Simulation summary

## SnMoSe₄, substitutional Br impurity at the Se site (Br_Se) (next to 2 Mo and 1 Sn) in a sheet, sublattice concentration 1/24
DFT-HSE06 results
calculated largest gap near EF: 0.201 eV
calculated HOMO-LUMO energy gap ΔEHL: 0.000 eV

## YSI (Pmmn, #59), two-dimensional (2D) nanosheet, 2L
rVV10 results
electron effective mass m*: 0.57 m_0

## Y₆Rh₅Cu (010) (Cmmm, #65), film thickness 7.2 Å
PET-OMAD-S (machine-learned potential) results
surface energy γ: 1.28 J/m²

## Fe₃N₂ (001) (Pnma, #62), film thickness 16.5 Å
DFT-PBEsol results
electronic DOS in a window of about ±0.2 eV centered on the Fermi energy: 0.794 states/eV per atom
spin polarisation near the Fermi level: -28.86 %
highest spin moment of any atom: 2.041 μ_B

## Pd₃Pt₉Al₄ (Amm2, #38)
PET-OMat-S (machine-learned potential) results
volume: 15.0 Å³ per atom

## AgCd₃PS₆ (Cc, #9), neutral Ag-on-P antisite defect (Ag_P), relative to the pure elements, supercell of 44 atoms
WC results
remark: doubtful: it includes the strain energy of another functional's geometry
formation energy: 3.06 eV

## RuCo₅Al₆ (010) (Cmmm, #65), film thickness 12.1 Å
DFT-PBEsol results
electronic DOS in a window of about ±0.2 eV centered on the Fermi energy: 0.641 states/eV per atom

## TiNbCAs (P-6m2), (11-20) surface, 8.1 Å film
DFT-r2SCAN results
electron work function: 4.06 eV

## double perovskite Ca₂CrSbO₆ (010), film thickness 8.3 Å
HSE12s results
magnetic moment: 0.17 μB per atom

## GaAl₂P₃ (110) (C222₁, #20), film thickness 5.2 Å
DFT-PBEsol results
E_vac − E_CBM: 4.26 eV

## ScTiCu₄In₂ (P4/mmm, #123), neutral Sc monovacancy (V_Sc), relative to the pure elements, supercell of 32 atoms
SevenNet-l3i5 (machine-learned potential) results
formation energy: 2.33 eV

## Ti₂NbVO₈ (Imm2, #44)
MS-B86bl results
magnetic moment: 0.17 μB per atom

## PtPdCu₂ (110) (Fm3̄m, #225), film thickness 6.3 Å
HISS+SOC results
remark: doubtful: it includes the strain energy of another functional's geometry
surface energy γ: 1.57 J/m²

## In₃GaTe₃Se (P1, #1)
PET-MAD-S 1.6 (machine-learned potential) results
volume: 27.9 Å³ per atom

## B2 zirconium cobalt (110), film thickness 6.7 Å
DFT-r2SCAN results
remark: not the ground state
surface energy γ: 2.01 J/m²

## Ni₂SnTe₂ (P6₃/mmc, #194), two-dimensional (2D) nanosheet, 1-layer slab
PBEsol+DMFT results
largest long-lived d-shell local moment in the paramagnetic state: 0.047 μ_B
largest instantaneous d-shell magnetic moment: 0.977 μ_B
effective mass enhancement: 1.177

## BaH₂TeO₂F₄ (100) (Pmn2₁, #31), film thickness 12.3 Å
DFT-PBEsol results
surface energy γ: 0.20 J/m²

## Cu3In (I4/mmm), (100) surface, 9.5 Å film
DFT-r2SCAN results
electron work function: 4.39 eV

## HfPtS₃Se (Pm, #6)
rVV10 results
volume: 21.9 Å³ per atom

## TaPt2 (Pnma)
DFT-HSE06 results
electronic DOS in a window of about ±0.4 eV centered on the Fermi energy: 0.406 states/eV per atom

## Zn₂GaNO₂ (100) (Cmc2₁, #36), film thickness 4.8 Å
r2SCAN+D4 results
E_vac − E_CBM: 3.49 eV

## BiTeS (110) (C2/m, #12), film thickness 4.1 Å
DFT-r2SCAN results
E_vac − E_VBM: 4.11 eV

## InGa₃S₄ (R3m, #160), substitutional Sn impurity at the Ga site (Sn_Ga) (site 1 of 3), sublattice concentration 1/12
HSE06+D3(BJ) results
remark: doubtful
calculated largest gap near EF: 1.231 eV
total magnetic moment per cell: 0.250 μ_B
highest spin moment of any atom: 0.013 μ_B

## Sc₃Se₂ (Pnma, #62), substitutional W impurity at the Sc site (W_Sc) (site 2 of 3), sublattice concentration 1/24
DFT-HSE06 results
remark: doubtful: it includes the strain energy of another functional's geometry
substitution energy: 3.45 eV